Computed values

PBEsol on rescaled r2SCAN geometries gives H trapped at a vacancy of Si in Ti3SiC2 in P63/mmc (H next to 3 Ti) (remark: not checked against measurements) a binding energy of interstitial H to the vacancy (positive if they attract, without zero-point energy) of 1.06 eV and a binding energy of interstitial H to the vacancy (positive if they attract, with zero-point energy from r2SCAN) of 0.98 eV.